Computed values

| compound | space group | case | functional | r_min(Au–N), charge state q = +4 [Å] | distance of the Au atom from the lattice site, charge +4 [Å] | r_min(Au–N), charge state q = +3 [Å] | distance of the Au atom from the lattice site, charge +3 [Å] | r_min(Au–N), charge state q = -1 [Å] | distance of the Au atom from the lattice site, charge -1 [Å] |
|---|---|---|---|---|---|---|---|---|---|
| YAl₃N₄ | Cm | substitutional Au impurity at the Al site, chemically ordered alloy, 2a site, 4 N neighbors, mean bond length 1.96 Å | DFT-r2SCAN | 2.03 | 0.91 | 2.09 | 0.59 | 2.15 | 0.63 |